Relaxed structures from a DFT study of the reaction Ti(OiPr)4 → Ti(OiPr)3* + OiPr* (dissociative adsorption) on bare monoclinic HfO2(-111)

They can include metastable forms and reference structures, such as a clean host or a free molecule. Learned potentials proposed many of the starting structures, and made any amorphous part.

A slab (C12H28Hf36O76Ti), relaxed in r2SCAN+rVV10 with the first 36 atoms held:
153
Lattice="11.8704 0 0 -4.9449 11.0328 0 0 0 30" pbc="T T F"
O 7.925 3.174 6
O 2.319 6.852 6
O -3.286 10.529 6
O 10.59 0.415 6.448
O 4.985 4.093 6.448
O -0.62 7.771 6.448
O 4.385 0.5 6.553
O -1.22 4.177 6.553
O 5.045 7.855 6.553
O 8.164 0.628 6.949
Hf 9.442 2.306 6.904
O 2.559 4.306 6.949
Hf 3.837 5.984 6.904
O -3.046 7.983 6.949
Hf -1.768 9.662 6.904
O 1.771 1.988 7.136
O 8.036 5.665 7.136
O 2.431 9.343 7.136
Hf 3.791 2.556 7.16
Hf -1.815 6.234 7.16
Hf 4.451 9.911 7.16
Hf 6.25 0.095 7.445
Hf 0.579 0.316 7.425
Hf 0.645 3.773 7.445
Hf 6.844 3.994 7.425
Hf 6.91 7.45 7.445
Hf 1.239 7.671 7.425
O 5.826 2.099 7.943
O 0.221 5.776 7.943
O 6.486 9.454 7.943
O -0.571 2.208 8.154
O 5.695 5.886 8.154
O 0.089 9.564 8.154
O 8.513 3.061 8.492
O 2.908 6.738 8.492
O -2.697 10.416 8.492
O 3.742 2.884 9.123
O -1.878 6.586 9.13
O 4.398 10.241 9.131
O 6.634 0.182 9.498
O 1.028 3.843 9.495
O 7.307 7.541 9.505
O 0.229 0.251 9.736
O 6.5 3.945 9.73
O 0.884 7.634 9.732
Hf 5.492 2.022 10.027
Hf -0.14 5.718 10.046
Hf 6.158 9.372 10.039
O 4.207 0.435 10.211
O -1.391 4.1 10.183
O 4.882 7.787 10.196
Hf -0.287 2.233 10.259
Hf 5.988 5.922 10.271
Hf 0.371 9.608 10.31
Hf 8.543 3.541 10.494
Hf 2.934 7.222 10.48
Hf -2.672 10.873 10.504
O 9.638 1.668 10.559
O 4.046 5.352 10.565
O -1.565 9.033 10.602
Hf 8.372 0.08 10.733
Hf 2.768 3.764 10.71
Hf -2.816 7.421 10.784
O 1.769 1.819 11.045
O 2.424 9.195 11.043
O 8.028 5.518 11.069
O 1.635 5.61 11.222
O 7.219 1.915 11.278
O -3.984 9.273 11.327
O 4.537 2.907 11.626
O -1.126 6.528 11.64
O 5.167 10.248 11.635
O -0.28 2.683 12.266
O 6.007 6.381 12.283
O 0.428 10.132 12.313
O 8.83 3.548 12.6
O 3.248 7.267 12.606
O -2.376 10.908 12.685
O 2.41 3.713 12.768
O 3.08 11.029 12.838
O -3.151 7.368 12.909
Hf 1.384 1.797 13.304
Hf 7.618 2.001 13.323
Hf 1.988 5.685 13.265
Hf 2.044 9.104 13.283
Hf 7.684 5.459 13.353
O 0.866 7.45 13.355
Hf -3.607 9.357 13.399
O 0.206 0.112 13.642
Hf 4.476 3.298 13.574
O 6.504 3.792 13.639
Hf 5.103 10.57 13.601
O 0.091 5.108 13.726
Hf -1.127 6.863 13.728
Hf -1.206 3.463 13.85
O 6.318 8.826 13.758
O 5.726 1.469 13.899
Hf 5.069 7.154 13.851
Hf -0.596 10.977 13.918
O 9.465 1.595 14.233
O 3.256 1.81 14.203
O 3.883 5.278 14.182
O -2.353 5.277 14.342
O -1.687 8.941 14.338
O 3.895 9.044 14.343
O 0.332 2.613 14.761
O 6.594 6.298 14.779
O 0.843 9.689 14.818
H 1.898 5.58 15.722
O -0.436 7.06 15.764
H 7.758 8.253 15.846
H -3.769 10.046 15.902
O -1.047 10.955 15.995
H -0.464 5.052 16.122
Ti -0.516 9.012 16.241
H 7.189 0.017 16.342
H 4.427 2.749 16.317
H 2.114 2.026 16.407
C 7.737 9.168 16.45
C -0.068 5.951 16.606
H 5.765 1.637 16.679
C 1.439 5.815 16.688
H 2.651 8.669 16.689
H 6.69 9.356 16.707
C 4.787 1.979 17.007
C 3.788 0.833 17.105
H 1.895 6.727 17.066
C 2.378 1.384 17.247
H 1.635 0.594 17.317
H 1.709 4.983 17.341
O -1.937 8.794 17.347
C 2.612 10.703 17.308
H 3.7 10.802 17.326
O 0.805 9.105 17.472
C 2.216 9.251 17.514
C -3.283 8.96 17.696
H -1.769 6.119 17.907
H 8.032 6.877 17.851
H 4.035 0.243 17.996
H 4.894 2.456 17.984
C -0.688 6.05 17.985
H 7.139 0.294 18.102
H 2.319 1.977 18.165
H -3.355 9.851 18.337
H -0.321 6.924 18.526
C 8.08 7.763 18.487
H -0.437 5.15 18.55
C 2.716 8.716 18.846
H 7.073 7.966 18.86
H 3.806 8.763 18.89
H 2.407 7.681 18.998
H -3.14 7.561 19.337
H 2.309 9.316 19.664

A slab (C12H28Hf36O76Ti), relaxed in r2SCAN+rVV10 with the first 36 atoms held:
153
Lattice="11.8704 0 0 -4.9449 11.0328 0 0 0 30" pbc="T T F"
O 7.925 3.174 6
O 2.319 6.852 6
O -3.286 10.529 6
O 10.59 0.415 6.448
O 4.985 4.093 6.448
O -0.62 7.771 6.448
O 4.385 0.5 6.553
O -1.22 4.177 6.553
O 5.045 7.855 6.553
O 8.164 0.628 6.949
Hf 9.442 2.306 6.904
O 2.559 4.306 6.949
Hf 3.837 5.984 6.904
O -3.046 7.983 6.949
Hf -1.768 9.662 6.904
O 1.771 1.988 7.136
O 8.036 5.665 7.136
O 2.431 9.343 7.136
Hf 3.791 2.556 7.16
Hf -1.815 6.234 7.16
Hf 4.451 9.911 7.16
Hf 6.25 0.095 7.445
Hf 0.579 0.316 7.425
Hf 0.645 3.773 7.445
Hf 6.844 3.994 7.425
Hf 6.91 7.45 7.445
Hf 1.239 7.671 7.425
O 5.826 2.099 7.943
O 0.221 5.776 7.943
O 6.486 9.454 7.943
O -0.571 2.208 8.154
O 5.695 5.886 8.154
O 0.089 9.564 8.154
O 8.513 3.061 8.492
O 2.908 6.738 8.492
O -2.697 10.416 8.492
O 3.741 2.886 9.124
O -1.878 6.586 9.129
O 4.398 10.241 9.131
O 6.633 0.182 9.497
O 1.029 3.843 9.496
O 7.306 7.541 9.505
O 0.23 0.252 9.735
O 6.499 3.945 9.729
O 0.884 7.632 9.733
Hf 5.49 2.022 10.026
Hf -0.137 5.717 10.047
Hf 6.157 9.372 10.039
O 4.207 0.435 10.208
O -1.39 4.099 10.183
O 4.88 7.787 10.201
Hf -0.287 2.233 10.259
Hf 5.987 5.922 10.27
Hf 0.371 9.607 10.307
Hf 8.544 3.541 10.492
Hf 2.931 7.217 10.484
Hf -2.672 10.875 10.503
O 9.637 1.668 10.556
O 4.046 5.351 10.565
O -1.565 9.034 10.603
Hf 8.372 0.081 10.731
Hf 2.767 3.766 10.714
Hf -2.817 7.423 10.78
O 1.769 1.82 11.049
O 2.425 9.193 11.041
O 8.029 5.518 11.067
O 1.635 5.607 11.231
O 7.219 1.915 11.277
O -3.985 9.276 11.326
O 4.536 2.906 11.627
O -1.131 6.525 11.634
O 5.168 10.252 11.634
O -0.281 2.677 12.269
O 6.01 6.38 12.28
O 0.43 10.14 12.307
O 8.833 3.547 12.597
O 3.244 7.262 12.613
O -2.376 10.909 12.683
O 2.409 3.714 12.777
O 3.081 11.028 12.837
O -3.149 7.372 12.908
Hf 1.386 1.796 13.307
Hf 7.621 2 13.321
Hf 7.686 5.457 13.349
Hf 1.99 5.682 13.287
O 0.858 7.451 13.337
Hf 2.044 9.104 13.275
Hf -3.608 9.361 13.399
Hf 4.481 3.294 13.575
O 6.509 3.789 13.641
Hf 5.102 10.568 13.601
O 0.208 0.112 13.659
O 0.083 5.113 13.719
Hf -1.133 6.867 13.716
O 6.316 8.826 13.745
Hf -1.207 3.464 13.849
Hf 5.072 7.151 13.845
O 5.729 1.467 13.9
Hf -0.592 10.975 13.915
O 9.467 1.596 14.234
O 3.256 1.806 14.208
O 3.906 5.27 14.171
O -2.355 5.276 14.338
O -1.69 8.953 14.344
O 3.895 9.042 14.341
O 0.339 2.625 14.765
O 6.599 6.3 14.776
O 0.844 9.681 14.807
H 1.891 6.645 15.613
H 7.806 8.201 15.749
O -0.477 7.07 15.756
H 1.827 4.862 15.918
H -3.803 10.001 15.949
O -1.019 10.957 16.003
H -0.426 5.074 16.122
Ti -0.532 9.018 16.241
H 7.167 0.011 16.344
H 4.313 2.774 16.318
C 1.56 5.853 16.299
C 7.734 9.066 16.419
H 2.019 1.834 16.465
C 0.047 5.976 16.523
H 5.728 1.734 16.616
H 2.643 8.658 16.636
H 6.674 9.18 16.661
C 4.747 2.023 16.987
C 3.819 0.822 17.122
H 2.14 6.012 17.21
C 2.384 1.274 17.327
C 2.601 10.682 17.3
H 3.689 10.794 17.314
O -1.939 8.796 17.363
O 0.809 9.078 17.45
H 1.721 0.43 17.501
C 2.219 9.222 17.477
H 8.289 6.656 17.562
C -3.307 8.792 17.666
H 4.141 0.245 17.998
H 4.869 2.5 17.961
C -0.318 6.066 17.991
H 7.125 0.252 18.108
H -1.398 6.065 18.116
H 2.331 1.924 18.205
C 8.158 7.463 18.287
H 0.087 6.969 18.449
H -3.488 9.591 18.401
H 0.091 5.192 18.505
H 7.105 7.491 18.576
C 2.739 8.656 18.789
H 3.829 8.709 18.82
H 2.44 7.614 18.913
H -3.113 7.256 19.173
H 2.338 9.227 19.628

A slab (C12H28Hf36O76Ti), relaxed in r2SCAN+rVV10 with the first 36 atoms held:
153
Lattice="11.8704 0 0 -4.9449 11.0328 0 0 0 30" pbc="T T F"
O 7.925 3.174 6
O 2.319 6.852 6
O -3.286 10.529 6
O 10.59 0.415 6.448
O 4.985 4.093 6.448
O -0.62 7.771 6.448
O 4.385 0.5 6.553
O -1.22 4.177 6.553
O 5.045 7.855 6.553
O 8.164 0.628 6.949
Hf 9.442 2.306 6.904
O 2.559 4.306 6.949
Hf 3.837 5.984 6.904
O -3.046 7.983 6.949
Hf -1.768 9.662 6.904
O 1.771 1.988 7.136
O 8.036 5.665 7.136
O 2.431 9.343 7.136
Hf 3.791 2.556 7.16
Hf -1.815 6.234 7.16
Hf 4.451 9.911 7.16
Hf 6.25 0.095 7.445
Hf 0.579 0.316 7.425
Hf 0.645 3.773 7.445
Hf 6.844 3.994 7.425
Hf 6.91 7.45 7.445
Hf 1.239 7.671 7.425
O 5.826 2.099 7.943
O 0.221 5.776 7.943
O 6.486 9.454 7.943
O -0.571 2.208 8.154
O 5.695 5.886 8.154
O 0.089 9.564 8.154
O 8.513 3.061 8.492
O 2.908 6.738 8.492
O -2.697 10.416 8.492
O 3.741 2.886 9.124
O -1.878 6.586 9.129
O 4.398 10.241 9.131
O 6.633 0.182 9.497
O 1.029 3.843 9.496
O 7.306 7.541 9.505
O 0.23 0.252 9.735
O 6.5 3.945 9.729
O 0.884 7.632 9.733
Hf 5.49 2.022 10.026
Hf -0.137 5.717 10.047
Hf 6.157 9.372 10.039
O 4.207 0.435 10.208
O -1.39 4.099 10.182
O 4.88 7.787 10.201
Hf -0.287 2.233 10.259
Hf 5.987 5.922 10.27
Hf 0.371 9.607 10.307
Hf 8.544 3.541 10.492
Hf 2.931 7.217 10.484
Hf -2.672 10.875 10.503
O 9.638 1.668 10.557
O 4.046 5.352 10.565
O -1.565 9.034 10.604
Hf 8.372 0.081 10.732
Hf 2.767 3.766 10.714
Hf -2.816 7.422 10.781
O 1.769 1.82 11.048
O 2.425 9.194 11.041
O 8.029 5.519 11.067
O 1.634 5.607 11.23
O 7.219 1.915 11.276
O -3.985 9.275 11.325
O 4.536 2.906 11.627
O -1.132 6.523 11.636
O 5.168 10.252 11.635
O -0.28 2.681 12.268
O 6.01 6.381 12.28
O 0.43 10.141 12.307
O 8.833 3.548 12.598
O 3.245 7.262 12.614
O -2.377 10.909 12.682
O 2.409 3.714 12.775
O 3.082 11.028 12.837
O -3.149 7.372 12.908
Hf 1.386 1.797 13.306
Hf 7.621 2.001 13.321
Hf 7.687 5.457 13.349
Hf 1.991 5.682 13.286
O 0.857 7.452 13.335
Hf 2.043 9.105 13.276
Hf -3.609 9.362 13.399
Hf 4.481 3.294 13.575
O 6.509 3.79 13.64
Hf 5.102 10.569 13.601
O 0.208 0.113 13.656
O 0.087 5.115 13.727
Hf -1.133 6.869 13.718
O 6.316 8.826 13.747
Hf -1.206 3.465 13.849
Hf 5.072 7.15 13.846
O 5.729 1.468 13.9
Hf -0.592 10.975 13.914
O 9.467 1.597 14.234
O 3.256 1.806 14.206
O 3.904 5.269 14.172
O -2.353 5.276 14.337
O -1.692 8.955 14.345
O 3.895 9.043 14.342
O 0.338 2.623 14.764
O 6.599 6.299 14.776
O 0.843 9.682 14.807
H 1.881 6.65 15.577
O -0.482 7.076 15.759
H 7.806 8.2 15.754
H -3.81 10 15.948
H 1.884 4.899 16.023
O -1.016 10.963 16.002
H -0.39 5.079 16.107
Ti -0.534 9.023 16.244
H 7.154 0.018 16.339
H 4.31 2.785 16.316
C 1.572 5.904 16.323
C 7.731 9.066 16.422
H 2.021 1.841 16.459
C 0.055 5.987 16.524
H 5.726 1.746 16.605
H 2.652 8.672 16.663
H 6.67 9.177 16.663
C 4.747 2.033 16.981
C 3.82 0.831 17.119
H 2.133 6.167 17.222
C 2.385 1.283 17.322
C 2.584 10.704 17.302
H 3.67 10.826 17.325
O -1.942 8.804 17.365
H 1.721 0.438 17.495
O 0.805 9.084 17.454
C 2.214 9.242 17.493
H 8.29 6.663 17.578
C -3.309 8.8 17.67
H 4.142 0.257 17.996
H 4.875 2.507 17.956
C -0.332 6.056 17.987
H 7.094 0.279 18.099
H -1.413 6.018 18.099
H 2.33 1.933 18.199
C 8.16 7.474 18.298
H -3.491 9.602 18.401
H 0.101 5.194 18.502
H 0.038 6.969 18.454
H 7.108 7.501 18.591
C 2.725 8.699 18.818
H 3.815 8.762 18.86
H 2.433 7.657 18.955
H -3.108 7.273 19.184
H 2.311 9.279 19.645

A slab (C12H28Hf36O76Ti), relaxed in r2SCAN+rVV10 with the first 36 atoms held:
153
Lattice="11.8704 0 0 -4.9449 11.0328 0 0 0 30" pbc="T T F"
O 7.924 3.174 6
O 2.319 6.852 6
O -3.286 10.529 6
O 10.59 0.416 6.448
O 4.985 4.093 6.448
O -0.62 7.771 6.448
O 4.385 0.5 6.553
O -1.22 4.177 6.553
O 5.045 7.855 6.553
O 8.164 0.628 6.949
Hf 9.442 2.306 6.904
O 2.559 4.306 6.949
Hf 3.837 5.984 6.904
O -3.046 7.983 6.949
Hf -1.768 9.662 6.904
O 1.771 1.988 7.136
O 8.036 5.665 7.136
O 2.431 9.343 7.136
Hf 3.79 2.556 7.16
Hf -1.815 6.234 7.16
Hf 4.451 9.911 7.16
Hf 6.25 0.095 7.445
Hf 0.579 0.316 7.425
Hf 0.645 3.773 7.445
Hf 6.844 3.994 7.425
Hf 6.91 7.45 7.445
Hf 1.239 7.671 7.425
O 5.826 2.098 7.943
O 0.221 5.776 7.943
O 6.486 9.454 7.943
O -0.571 2.208 8.154
O 5.695 5.886 8.154
O 0.09 9.564 8.154
O 8.513 3.06 8.492
O 2.908 6.738 8.492
O -2.697 10.416 8.492
O 3.73 2.903 9.141
O -1.868 6.565 9.119
O 4.395 10.236 9.129
O 6.636 0.17 9.499
O 1.042 3.849 9.504
O 7.286 7.539 9.492
O 0.234 0.269 9.728
O 6.49 3.945 9.735
O 0.892 7.615 9.734
Hf 5.468 2.036 10.047
Hf -0.099 5.692 10.034
Hf 6.143 9.376 10.028
O 4.216 0.426 10.189
O -1.381 4.106 10.211
O 4.871 7.785 10.225
Hf -0.28 2.239 10.268
Hf 5.977 5.921 10.292
Hf 0.377 9.589 10.267
O 9.637 1.667 10.548
Hf 8.54 3.538 10.482
Hf 2.931 7.187 10.519
Hf -2.667 10.902 10.491
O 4.043 5.346 10.589
O -1.569 9.035 10.562
Hf 8.37 0.081 10.725
Hf -2.838 7.443 10.708
Hf 2.784 3.754 10.795
O 8.031 5.52 11.028
O 1.769 1.845 11.075
O 2.432 9.171 11.061
O 7.225 1.923 11.262
O 1.622 5.593 11.291
O -3.996 9.278 11.268
O -1.109 6.587 11.592
O 5.191 10.262 11.637
O 4.51 2.857 11.673
O -0.289 2.628 12.284
O 5.996 6.391 12.303
O 0.406 10.066 12.278
O 8.842 3.561 12.6
O -2.382 10.901 12.596
O 3.22 7.231 12.709
O 8.025 0.013 12.804
O -3.172 7.366 12.806
O 2.459 3.693 12.916
Hf 1.415 1.781 13.348
Hf 7.606 2.004 13.305
Hf 7.676 5.448 13.293
Hf 2.084 9.13 13.325
Hf -3.588 9.367 13.312
Hf 1.951 5.695 13.429
O 6.494 3.777 13.571
O 0.006 5.121 13.586
Hf -1.175 6.889 13.554
O 0.824 7.481 13.587
Hf 5.127 10.63 13.592
O 0.241 0.118 13.681
Hf 4.498 3.144 13.73
Hf -1.209 3.47 13.83
O 5.717 1.434 13.855
Hf 5.125 7.236 13.939
O 6.372 8.861 13.859
Hf -0.539 10.781 13.866
O 9.46 1.598 14.23
O -1.751 8.962 14.24
O 3.258 1.579 14.328
O 3.943 5.26 14.262
O -2.344 5.355 14.333
O 3.942 9.129 14.308
O 0.33 2.645 14.771
O 6.698 6.297 14.751
O 0.996 9.924 14.783
O 1.892 5.634 15.652
H -0.049 6.211 15.68
H 7.245 2.366 15.985
O 4.683 3.623 15.965
O 4.512 6.995 16.124
Ti 3.725 5.304 16.201
H 5.375 0.9 16.345
H 7.187 4.091 16.437
C 0.728 6.007 16.426
H 5.732 8.603 16.358
H 1.27 8.094 16.533
C 6.923 3.079 16.75
H 0.244 3.925 16.671
C 5.428 2.958 17.005
H 6.986 6.634 17.028
C 5.243 7.874 17.015
H 3.898 1.441 17.184
C 4.985 1.514 17.159
C 0.979 7.28 17.2
C 0.225 4.846 17.258
H 3.514 9.118 17.316
H -0.802 5.05 17.57
H 7.474 2.827 17.659
H 0.059 7.578 17.709
C 6.313 7.093 17.752
H 5.203 3.5 17.928
C 4.268 8.603 17.913
O 3.459 5.1 17.971
H 1.753 7.125 17.953
H 5.388 1.106 18.091
H 0.829 4.713 18.153
H 5.859 6.319 18.372
H 6.879 7.765 18.401
H 4.804 9.339 18.516
H 3.77 7.903 18.587
H 2.088 2.984 18.663
H 3.692 2.699 19.349
C 3.114 4.782 19.304
C 2.787 3.302 19.436
H 2.216 5.369 19.544
H 5.145 4.656 20.03
H 4.425 6.267 20.19
C 4.224 5.198 20.256
H 2.34 3.107 20.412
H 3.933 4.965 21.282

A slab (C12H28Hf36O76Ti), relaxed in r2SCAN+rVV10 with the first 36 atoms held:
153
Lattice="11.8704 0 0 -4.9449 11.0328 0 0 0 30" pbc="T T F"
O 7.925 3.174 6
O 2.319 6.852 6
O -3.286 10.529 6
O 10.59 0.415 6.448
O 4.985 4.093 6.448
O -0.62 7.771 6.448
O 4.385 0.5 6.553
O -1.22 4.177 6.553
O 5.045 7.855 6.553
O 8.164 0.628 6.949
Hf 9.442 2.306 6.904
O 2.559 4.306 6.949
Hf 3.837 5.984 6.904
O -3.046 7.983 6.949
Hf -1.768 9.662 6.904
O 1.771 1.988 7.136
O 8.036 5.665 7.136
O 2.431 9.343 7.136
Hf 3.791 2.556 7.16
Hf -1.815 6.234 7.16
Hf 4.451 9.911 7.16
Hf 6.25 0.095 7.445
Hf 0.579 0.316 7.425
Hf 0.645 3.773 7.445
Hf 6.844 3.994 7.425
Hf 6.91 7.45 7.445
Hf 1.239 7.671 7.425
O 5.826 2.099 7.943
O 0.221 5.776 7.943
O 6.486 9.454 7.943
O -0.571 2.208 8.154
O 5.695 5.886 8.154
O 0.089 9.564 8.154
O 8.513 3.061 8.492
O 2.908 6.738 8.492
O -2.697 10.416 8.492
O 3.731 2.89 9.129
O -1.859 6.568 9.125
O 4.387 10.244 9.132
O 6.638 0.18 9.5
O 1.034 3.856 9.5
O 7.295 7.536 9.499
O 0.224 0.261 9.726
O 6.49 3.947 9.743
O 0.892 7.616 9.736
Hf -0.115 5.69 10.03
Hf 6.141 9.384 10.023
Hf 5.492 2.032 10.058
O 4.218 0.426 10.205
O -1.391 4.103 10.211
O 4.879 7.783 10.223
Hf -0.282 2.241 10.267
Hf 5.965 5.93 10.324
Hf 0.383 9.596 10.263
Hf 8.528 3.491 10.481
Hf 2.938 7.217 10.502
Hf -2.668 10.889 10.495
O 9.646 1.667 10.559
O 4.027 5.357 10.579
O -1.564 9.022 10.551
Hf -2.824 7.452 10.707
Hf 8.352 0.102 10.763
Hf 2.786 3.74 10.751
O 1.753 1.822 11.043
O 8.068 5.501 11.001
O 2.427 9.198 11.049
O 7.22 1.934 11.297
O 1.624 5.599 11.282
O -3.994 9.266 11.274
O 4.503 2.886 11.639
O -1.079 6.562 11.637
O 5.177 10.251 11.626
O -0.266 2.716 12.279
O 6.037 6.331 12.343
O 0.381 10.029 12.273
O 8.779 3.57 12.639
O -2.386 10.886 12.602
O 3.228 7.285 12.661
O 8.004 0.036 12.841
O 2.382 3.632 12.84
O -3.171 7.333 12.799
Hf 7.773 5.427 13.136
Hf 1.401 1.741 13.321
Hf 2.005 5.676 13.31
Hf 2.064 9.148 13.323
Hf -3.607 9.319 13.329
Hf 7.626 2.006 13.491
O 0.24 0.061 13.647
Hf -1.118 6.898 13.606
O 0.883 7.463 13.634
Hf 5.151 10.576 13.576
Hf 4.382 3.185 13.674
O 6.447 3.839 13.682
O 5.667 1.445 13.751
Hf -0.537 10.819 13.846
Hf -1.163 3.457 13.878
O 0.107 5.142 13.87
O 6.384 8.737 13.906
Hf 4.951 7.19 14.045
O 9.619 1.531 14.102
O 3.874 5.234 14.052
O -1.755 8.918 14.233
O 3.215 1.602 14.329
O -2.324 5.361 14.289
O 3.918 9.118 14.264
O 0.35 2.581 14.778
O 0.974 9.956 14.774
O 6.739 6.018 14.86
O 7.734 2.898 15.579
Ti 6.499 4.417 15.738
O 4.869 3.482 15.848
H 8.526 0.271 16.027
O 4.483 7.065 15.964
H 2.955 2.95 16.323
H 10.295 2.082 16.395
H 6.852 0.565 16.488
H 5.118 9.686 16.531
H 8.221 7.1 16.603
H 2.637 8.94 16.578
C 7.889 0.773 16.756
C 8.172 2.257 16.812
H 4.5 1.112 16.932
C 3.879 3.177 16.866
H 9.782 3.675 17.016
C 9.624 2.594 17.087
H 3.422 5.252 17.145
H 6.371 8.556 17.061
C 4.361 7.767 17.172
H -2.436 6.006 17.277
H 2.243 7.384 17.318
C 5.36 8.914 17.264
O 6.946 4.938 17.384
C 2.924 8.237 17.362
C 8.607 6.674 17.529
C 4.328 1.943 17.618
H 7.562 2.691 17.61
H 8.089 0.319 17.729
C 3.655 4.38 17.755
H 4.593 7.063 17.989
H 9.897 2.288 18.1
H 5.256 2.144 18.161
H -2.883 7.478 18.162
H 3.565 1.644 18.339
H 4.547 4.597 18.346
C 7.513 5.906 18.253
H 2.796 8.723 18.333
H 5.341 9.372 18.257
H 2.825 4.181 18.436
H 6.704 6.598 18.519
H 8.819 4.518 19.259
C 8.013 5.211 19.507
H 7.207 4.653 19.986
H 8.397 5.945 20.218

A slab (C12H28Hf36O76Ti), relaxed in r2SCAN+rVV10 with the first 36 atoms held:
153
Lattice="11.8704 0 0 -4.9449 11.0328 0 0 0 30" pbc="T T F"
O 7.925 3.174 6
O 2.319 6.852 6
O -3.286 10.529 6
O 10.59 0.415 6.448
O 4.985 4.093 6.448
O -0.62 7.771 6.448
O 4.385 0.5 6.553
O -1.22 4.177 6.553
O 5.045 7.855 6.553
O 8.164 0.628 6.949
Hf 9.442 2.306 6.904
O 2.559 4.306 6.949
Hf 3.837 5.984 6.904
O -3.046 7.983 6.949
Hf -1.768 9.662 6.904
O 1.771 1.988 7.136
O 8.036 5.665 7.136
O 2.431 9.343 7.136
Hf 3.791 2.556 7.16
Hf -1.815 6.234 7.16
Hf 4.451 9.911 7.16
Hf 6.25 0.095 7.445
Hf 0.579 0.316 7.425
Hf 0.645 3.773 7.445
Hf 6.844 3.994 7.425
Hf 6.91 7.45 7.445
Hf 1.239 7.671 7.425
O 5.826 2.099 7.943
O 0.221 5.776 7.943
O 6.486 9.454 7.943
O -0.571 2.208 8.154
O 5.695 5.886 8.154
O 0.089 9.564 8.154
O 8.513 3.061 8.492
O 2.908 6.738 8.492
O -2.697 10.416 8.492
O 3.73 2.892 9.131
O -1.859 6.567 9.126
O 4.388 10.243 9.13
O 6.636 0.18 9.499
O 1.035 3.857 9.501
O 7.296 7.535 9.499
O 0.225 0.259 9.727
O 6.489 3.949 9.742
O 0.891 7.614 9.736
Hf -0.115 5.69 10.031
Hf 6.143 9.382 10.023
Hf 5.488 2.034 10.058
O 4.218 0.426 10.208
O -1.391 4.103 10.21
O 4.88 7.782 10.224
Hf -0.282 2.24 10.265
Hf 5.965 5.931 10.325
Hf 0.382 9.596 10.265
Hf 8.528 3.494 10.479
Hf 2.938 7.218 10.501
O -1.565 9.02 10.55
Hf -2.668 10.886 10.497
O 9.646 1.668 10.558
O 4.027 5.359 10.579
Hf -2.824 7.449 10.71
Hf 8.353 0.1 10.756
Hf 2.787 3.74 10.757
O 1.754 1.821 11.044
O 8.068 5.5 11.003
O 2.425 9.199 11.043
O 7.219 1.935 11.289
O 1.625 5.6 11.287
O -3.994 9.262 11.277
O 4.5 2.888 11.643
O -1.076 6.563 11.639
O 5.177 10.248 11.623
O -0.265 2.714 12.273
O 6.048 6.338 12.346
O 0.376 10.02 12.278
O 8.776 3.572 12.636
O -2.385 10.883 12.603
O 3.223 7.295 12.659
O 8 0.032 12.83
O 2.375 3.63 12.849
O -3.168 7.328 12.805
Hf 7.769 5.426 13.144
Hf 1.397 1.736 13.318
Hf 2.009 5.678 13.311
Hf 2.065 9.15 13.322
Hf -3.604 9.314 13.333
Hf 7.62 1.999 13.472
O 0.241 0.055 13.643
Hf -1.116 6.893 13.61
Hf 5.154 10.574 13.573
O 5.657 1.448 13.747
Hf 4.375 3.183 13.681
O 6.448 3.827 13.691
O 0.886 7.461 13.651
Hf -1.169 3.455 13.866
O 0.105 5.136 13.858
O 6.391 8.73 13.918
Hf -0.535 10.818 13.854
O 3.91 5.24 13.988
Hf 4.948 7.186 14.042
O 9.621 1.525 14.083
O -1.752 8.916 14.238
O 3.205 1.603 14.328
O -2.327 5.357 14.295
O 3.921 9.123 14.259
O 0.333 2.571 14.775
O 0.989 9.972 14.776
O 6.737 5.988 14.888
O 7.743 2.813 15.555
Ti 6.528 4.367 15.744
O 4.845 3.535 15.884
H 2.065 3.814 15.934
O 4.414 7.064 15.944
H 8.704 1.113 16.142
H 2.935 5.35 16.325
H 2.55 8.988 16.519
C 8.315 2.012 16.628
H 10.311 2.858 16.562
H 8.225 7.026 16.644
H 4.95 9.705 16.601
H 3.043 1.643 16.692
C 2.67 4.351 16.673
C 3.926 3.574 17.02
H 6.458 1.042 17.069
H 6.223 8.579 17.1
H 2.082 7.406 17.155
C 4.218 7.752 17.151
C 9.476 2.747 17.262
C 2.779 8.238 17.277
C 5.203 8.908 17.306
O 6.895 4.886 17.413
C 3.6 2.163 17.471
H -2.506 6.014 17.547
C 7.238 1.586 17.603
H 9.162 3.729 17.613
H 2.056 4.443 17.573
C 8.497 6.673 17.639
H 4.499 1.6 17.713
H 4.472 4.101 17.81
H 4.404 7.035 17.971
H 9.86 2.178 18.112
H 6.802 2.442 18.122
H 7.669 0.912 18.347
C 7.328 5.936 18.27
H -3.092 7.53 18.256
H 2.609 8.678 18.264
H 5.163 9.323 18.317
H 2.977 2.215 18.366
H 6.482 6.627 18.363
H 8.498 4.678 19.583
C 7.651 5.364 19.639
H 6.794 4.825 20.043
H 7.909 6.17 20.329
